Crystal; System; Functional; Remark; Result
fluorine-on-oxygen substitutional defect in Ga2O3 (amorphous); O position with first-shell Ga at 1.79, 1.86, 1.98 Å in the undefected host, EF at the CB minimum, (1/2)F2 and (1/2)O2 as energy references; HSE06 (relaxed in HSE06); "a learned potential made the glass; not checked against measurements; one site in one model; the ion has left its site, so it's more like an interstitial near a neutral vacancy"; formation energy (charge -1) 0.54 eV
gas-phase dissociative ionization e⁻ + Sc(OMe) → Sc + OCH3⁺ (rearranged) + 2 e⁻; -; PBE0-D3(BJ)//ωB97X-D3(BJ); not checked against measurements; thermochemical threshold energy at 0 K 11.74 eV
slab model of the orthorhombic Pca21 Hf0.5Zr0.5O2 (001) surface (free-standing, 8 cation layers); polarization along c, alternating Hf and Zr planes, 1×2 supercell, 1 O²⁻ moved from the negative to the positive surface per 53 Å² cell; r2SCAN+rVV10; "not checked against measurements; rough, as the bare film leaves this phase"; energy change from the bare film (per pair of charges put on the faces, negative if favorable) 1.338 eV
stack of MoS2, WS2 and WS2 (bottom to top) in AbA BaB CbC stacking; stacking order: bottom → top, anions: uppercase, in-plane lattices: strained to match; DFT-LDA; not checked against measurements; "spacing between the facing atomic planes of layers 1 and 2 (from the bottom) 2.931 Å; spacing between the facing atomic planes of layers 2 and 3 (from the bottom) 2.942 Å"
bcc W Σ3[1-10](110)/(114) ATGB; -; r²SCAN; not checked against measurements; work of separation 5.45 J/m²
a-InGaZnO (In:Ga:Zn = 4:2:3); "O atom (neighbours Zn at 1.94 Å (which has 4 O), Zn at 2.00 Å (5 O), Zn at 2.01 Å (5 O), In at 2.13 Å (5 O); 3.88 Å from the defect) at interstitial H (charge -1; as H on metal; nearest metals In at 1.7 Å, In at 2.1 Å, Zn at 2.9 Å, Ga at 3.0 Å and In at 3.1 Å)"; LAK on r2SCAN geometries; "such values missed their lab check; a learned potential made the glass; usually not the lowest form at this charge"; "quadrupole coupling C_Q of ¹⁷O -1.99 MHz; field-gradient asymmetry η 0.61"
the reaction CN* → C* + N* on Al/Ir-terminated IrAl(110); -; optB88-vdW//rev-vdW-DF2; the same calculation in rev-vdW-DF2 missed its lab check; activation barrier from the adsorbed reactant 2.52 eV
bare buckled-dimer Si(100)-p(2×2) + F (5.1 nm⁻²); recoil ejection of F from the surface, fluorine at the very top of the slab, attached through 1 F–Si bond, recoiling perpendicularly outward, 0 K, 1.18 nm² cell; r²SCAN; on a coarse k-mesh that may miss the band edges; calculated band gap of the slab (before the kick) 1.04 eV
N in place of O near the interface of amorphous SiO2 atop amorphous InGaZnO4 in model 2; at a depth of 6.4 Å in amorphous InGaZnO4 from interface 1; TASK; "one site in one model; shallow levels aren't counted; includes a wider rearrangement of the stack"; "stable charge with the Fermi level at the VBM of amorphous InGaZnO4 4 e; stable charge with the Fermi level at the CBM of amorphous InGaZnO4 -1 e"
adsorbate-free AlN(10-10); reaction MoO2Cl2 → MoO2Cl* + Cl* (dissociative adsorption), A = 0.93 nm² per surface cell; r2SCAN+rVV10; -; "length of the new Mo-N bond in the product 1.83 Å; length of the new Cl-Al bond in the product 2.17 Å"
electron-induced dipolar dissociation of gaseous P(O)H2 into O⁻ and PH2⁺; -; r2SCAN-D4//ωB97X-D3(BJ); not checked against measurements; thermochemical threshold energy at 0 K 13.43 eV
A-La2O3; vanadium replacing lanthanum, lowest-energy configuration for each charge state; DD-r2SCAN; "the supercell may bias an open shell's anisotropy; not checked against measurements"; "lowest principal value of the elastic dipole (positive if it expands the crystal) (charge +1, Fermi level at the valence band top) -8.8 eV; middle principal value of the elastic dipole (positive if it expands the crystal) (charge +1, Fermi level at the valence band top) -7.9 eV; highest principal value of the elastic dipole (positive if it expands the crystal) (charge +1, Fermi level at the valence band top) 3.1 eV"